Computed values

Q: What does PBE give for trigonal Al₂GaNP₂ in P3m1, no. 156 (4.5 GPa)?
A: The lattice parameter a is 3.622 Å, the cell parameter along the c axis is 8.914 Å, the theoretical density is 3.274 g/cc, the mean NN distance is 2.127 Å, the minimum first-shell distance around Ga is 2.162 Å and the longest Ga bond length in the first coordination shell is 2.326 Å.

Q: What does RPBE give for monoclinic Ge in C2/m, no. 12?
A: The average DOS within approximately ±0.4 eV of the Fermi level is 0.439 states/eV per atom.

Q: What does PBE give for Hf2Ti3B2C3 in Cm (-0.5% biaxial strain in the (010) plane)?
A: The longest C bond length in the first coordination shell is 2.326 Å and the (010) out-of-plane strain is 0.207 %.

Q: What does r2SCAN give for trigonal SiGe₃ in P3m1, no. 156?
A: The V/N is 22.0 Å^3/atom.